With r2SCAN+rVV10, we obtain for the reaction Al* + 3 HCl(g) + THF(g) → Al vacancy holding 3 H + AlCl3(THF)(g) at a top Al atom (originally bonded to 3 O) on α-Al2O3 (0001), clean surface (1.37 nm² supercell) (remark: not checked against measurements) an overall reaction energy per removed atom of -3.05 eV.
With DFT (r2SCAN), we obtain for an H atom (of a hydroxyl; nearest O at 1.002 and 1.68 Å; its O has Ga at 1.88 Å (which has 5 O), Zn at 1.96 Å (4 O)) at interstitial H (charge +1; as a hydroxyl; nearest metals Zn at 2.3 Å, Ga at 2.3 Å, Zn at 2.8 Å, Ga at 2.9 Å and Ga at 3.0 Å) in a-In–Ga–Zn–O with cation ratio In:Ga:Zn = 1:3:2 (remark: such values missed their lab check, which had only other elements; a learned potential made the glass; includes a lasting rearrangement of the glass) a ²H QCC (C_Q) of 0.189 MHz and an asymmetry parameter of the nuclear quadrupole interaction of 0.12.
Calculations on an O atom (neighbours Ga at 1.80 Å (which has 4 O), Zn at 2.07 Å (5 O), In at 2.12 Å (5 O)) in a-In–Ga–Zn–O with cation ratio In:Ga:Zn = 2:1:1 (defect-free, melt-quenched sample 6, broadened by 1 eV, energy scale aligned to the experimental peak of ZnO) with LAK with a full core hole on r2SCAN geometries (remark: not checked against measurements; a learned potential made the glass) yield an O K-edge XAS peak cross-section (1st of 2 peaks) of 1.20 Mb and an O K-edge absorption cross section at the 2nd of 2 peaks of 0.70 Mb.
Calculations on the reaction Hf* + THF(g) → Hf(THF)* at a top Hf atom (originally bonded to 6 F; already out on the surface, 6.3 Å from its lattice site) on fluorinated (-111)-oriented slab of monoclinic HfO2 with 18.3 × 10¹⁴ fluorine atoms per cm² (rebuilt surface geometry, in-plane cell area 1.31 nm²) with HSE06-D3(BJ)//r2SCAN+rVV10 (remark: not checked against measurements; a state may be metastable; the surface has many rebuilt forms, and lower ones may exist; the surface is metastable, as it has a lower form) yield an energy of reaction for ligand uptake of -1.60 eV.
With PBE0-D3(BJ)//ωB97X-D3(BJ), we obtain for the product complex for the gas-phase ligand-exchange reaction Rh(CH3)3F3 + Al(CH3)3 → Rh(CH3)4F2 + Al(CH3)2F (S = 1/2) (remark: not checked against measurements; a species has a lower, rearranged form) a H(298 K) − ΣH(free reactants, 298 K) of -325.3 kJ/mol.
With DFT-LDA, we obtain for a CaTiO3–CaZrO3 perovskite superlattice with (110) orientation (1 + 1 cation monolayers per repeat, unstressed cell, P21/c, pseudocubic axes (a ≤ b), single domain, 0 K, clamped (fixed strain)) (remark: the same calculation in r2SCAN+rVV10 missed its lab check; r2SCAN+rVV10 overestimates undoped CaTiO3's permittivity) a smallest principal value of the zero-frequency dielectric tensor of 26.6, a median eigenvalue of the static permittivity tensor εs of 34.7 and a maximum static dielectric eigenvalue ε_max of 37.0.
Calculations on the (Ca_Ga–Sc_Ga) defect complex in wurtzite GaN (charge +1, spin 1, about Cs symmetry, nucleus: Ga with 4 N at 1.92 to 1.96 Å, 1.96 Å from the atom with the most spin, mean of 2 alike) with PBEsol on HSE06 geometries (remark: the isotropic part lacks core polarization) yield a gallium-69 contact hyperfine constant of -29.3 MHz and a ⁶⁹Ga anisotropic hyperfine parameter b (A∥ = a + 2b) of 1.13 MHz.
Calculations on Be_Si in cubic NiSi2 [#225] with RPBE on r2SCAN geometries (remark: not checked against measurements) yield a heat of solution of beryllium (references: bulk Be and bulk Si) of -0.44 eV.
Calculations on the reaction HCHO* → HCO* + H* on Ru(0001) precovered with 1.3 dmbd per nm² (1.59 nm² cell, dmbd: 2,3-dimethylbutadiene) with rev-vdW-DF2 yield a C–H distance in the transition state, breaking bond of 1.51 Å, a magnitude of the imaginary frequency at the transition state in the rigid-slab approximation of 682 cm⁻¹, a q_Bader(ads) at the TS of -0.65 e and a ZPE difference between transition state and initial state of -0.15 eV.
Calculations on the reaction OH(surface) + HBr(g) → Br(surface) + H2O(g) on Br-exchanged β-Si3N4(0001) (initially 6.0 OH and 6.0 NH per nm², 4.0 OH per nm² replaced by Br) (1.50 nm² supercell) with r2SCAN+rVV10 (remark: not checked against measurements; the starting surface has a lower form) yield an integral reaction energy at this coverage, averaged from zero coverage of 0.33 eV and a mean energy change of the reaction on going from 2.0 nm⁻² to this coverage of 0.32 eV.
With ωB97M-V//ωB97X-D3(BJ), we obtain for the gas-phase oxidative addition RhCp + HF → RhHCpF an Eckart transmission coefficient at 100 °C for the highest-energy transition state of the singlet path of 1.8, an Eckart transmission coefficient at 200 °C for the highest-energy transition state of the singlet path of 1.5, an Eckart transmission coefficient at 300 °C for the highest-energy transition state of the singlet path of 1.3 and an Eckart transmission coefficient at 400 °C for the highest-energy transition state of the singlet path of 1.2.
Calculations on an O vacancy occupied by a single H atom in amorphous In-Ga-Mg-O (In:Ga:Mg = 1:1:1) with hybrid DFT (HSE06) (remark: a learned potential made the glass; not checked against measurements) yield a site-to-site standard deviation of the minimum single-hop barrier from metal-bound H to a hydroxyl, q = +1 of 0.29 eV and a SD over sites of the lowest one-hop barrier, H moving among the metal atoms, q = +1 of 0.65 eV.
Calculations on an N atom (bonded to 2 C and Ta) of intact adsorbed Ta(NtBu)(NEt2)3 on adsorbate-free Ir(111) (0.63 nm⁻² coverage) with PBEsol ΔSCF on r2SCAN+rVV10 geometries (remark: not checked against measurements) yield a core-level N 1s binding-energy shift (relative to N bonded to 2 C and Ta in gaseous Ta(NtBu)(NEt2)3, after adding the adsorbate-free surface's work function) of 0.59 eV.
Calculations on a free-standing 0.85 nm diameter [2-1-10] nanowire of Ni2Al3 [P-3m1] (17 atoms per repeat, as Al10Ni7, 300 K, current along the wire, by projection on atomic spheres) with DFT (r2SCAN) yield a fraction of the ballistic conductance carried by undercoordinated atoms of 83.0 %.
With PBEsol ΔSCF on r2SCAN+rVV10 geometries, we obtain for a Cl atom (in C10H10ClHf; bonded to Hf; accepting an H bond from O) of reacted HfCp2Cl2 (split into C10H10ClHf (on O) and Cl (on Zr)) on hydroxylated monoclinic ZrO2(-111) surface (4.5 bridging OH/nm²) (0.75 nm⁻² coverage) (remark: its lab check passed, but had no case like this; other products may be lower) a Cl 2p3/2 BE (vs. E_vac of the adsorbate-free surface, one-point calibration to experiment) of 203.77 eV.
Calculations on an O vacancy with added 2 F near the interface of SiO2 on Si0.75Ge0.25(001) strained to Si (1.8 angstroms inside the SiO2 (amorphous) from interface 1) with DFT (r2SCAN) (remark: one site in one model; its depth differs with its charge; not checked against measurements) yield a passivation reaction energy relative to F2 molecules, with the Fermi level at Si0.75Ge0.25 midgap (negative if exothermic) of -9.12 eV and a passivation reaction energy (negative if exothermic) from 2 HF, releasing H2 (Fermi level at mid-gap of Si0.75Ge0.25) of -3.49 eV.